r2SCAN meta-GGA run on monoclinic zinc manganese sulfide Zn₄MnS₅(510) surface (#8), Zn₄MnS₅-terminated, with Zn₄MnS₅ beneath, from the bulk band edges finished: ionization potential (IP) = 6.1 eV